DFT results

Crystal	Space group	Functional	Result
LaCd<sub>3</sub>PSe<sub>3</sub>	R3m, No. 160	r2SCAN+rVV10	compression modulus 58 GPa
Ta<sub>3</sub>Cd	C2/m, No. 12	r2SCAN	enthalpy of formation 0.05 eV atom⁻¹
Li<sub>6</sub>Zn<sub>6</sub>SbO<sub>4</sub>(AsO<sub>4</sub>)<sub>5</sub>	P1, No. 1	DD-r2SCANH with spin-orbit coupling	offset of the lowest direct gap above the band gap computed with DD-r²SCANH 0.00 eV
TcPt<sub>3</sub>	R-3m, No. 166	r2SCAN	cell volume per atom 15.0 A^3/atom